[r²SCAN] single F-for-O substitution in an amorphous InGaZnO4 model obtained by cooling at 270 K ps⁻¹, charge -1, as a fluoride ion, with two electrons trapped near it, with F bonded to Ga at 1.88 Å, Ga at 2.13 Å (remark: a learned potential made the glass): largest harmonic vibrational wavenumber with only the defect atoms free to move = 439 cm-1, net Bader charge of that fluorine atom = -0.81 e